When Vac_O (q = 0) in cubic Ba7 Bi4 Lu4 O24 Rb1 in P-43m, no. 215 is calculated with DFT-r2SCAN, the change in net magnetic moment per vacancy is 0.00 μ_B.

When PbMg6Se8 in Fm-3m is calculated with r²SCAN+rVV10, the density is 4.97 g/cm^3, the atomization energy per atom is 3.56 eV per atom and the D(E_F) is 0.057 per eV per atom.

When monoclinic Ba4 Ge3 O10 in C2/c, no. 15 is calculated with DFT-r2SCAN, the volume is 17 Å³/atom.

We ran DFT-r2SCAN on monoclinic Al7 N1 O9 in C2/m, no. 12 and found that its E_form is -3.0 eV per atom.

We ran RPBE on Mg5Tc2N8 in Pm (compare: mixture) and found that its V_RPBE is 14.39 Å³/atom and its formation energy computed using the RPBE functional is -0.358 eV per atom.

We ran r²SCAN+rVV10 on monoclinic B36 N36 Ni1 in C2/m, no. 12 and found that its E_form is -1.4 eV per atom.

We ran RPBE on the (0001) face of hexagonal Cu3 Ge1 Mg2 in P6_3/mmc, no. 194 and found that its DFT-RPBE adsorption energy E_ads of Cl is -1.19 eV, its RPBE adsorption energy of OH is -0.69 eV and its difference in adsorption energy (Cl minus OH) calculated with the RPBE functional is -0.50 eV.

We ran r²SCAN, without spin-orbit coupling, over all directions on SrCa4O5 in I4/m and found that its m_e* is 0.57 m₀.

When the (1 0 -1) face of monoclinic ordered NaSn0.5Ge0.5P in Pm, no. 6 is calculated with r²SCAN+rVV10 (remark: may be polar), the γ_surf is 0.8 J/m².

When the (10-10) face of hexagonal Co3 La1 Pt2 in P6/mmm, no. 191 is calculated with DFT-r2SCAN, the γ_surf is 1.5 J/m².

We ran r²SCAN+rVV10 on hexagonal In2 N5 Sc6 in P6_3/mmc, no. 194 and found that its modulus of rigidity (G) is 87 GPa and its modulus of elasticity in tension is 219 GPa.

When Zr3S4 in Cmmm is calculated with DFT-r2SCAN, the modulus of rigidity (G) is 52 GPa and the modulus of elasticity in tension is 133 GPa.